Simulation summary

[r2SCAN meta-GGA] tetragonal SrAu3Ge(001) surface in P4/nmm, outermost layer Ge, subsurface 4 Au: work function φ = 4.67 eV
[r2SCAN meta-GGA] tetragonal Sc2TiRh5B2(110) surface in P4/mbm, outermost layer half a layer of Ti, subsurface ScRh2: work function φ = 3.79 eV
[r2SCAN meta-GGA] hexagonal La7Pt3(10-10) surface in P6_3mc, outermost layer La, subsurface 2 La: work function φ = 2.56 eV
[r2SCAN meta-GGA] CoNb3S6 in P6322, (10-10) surface, ending in Nb2S4 over CoNb2S4: work function φ = 4.37 eV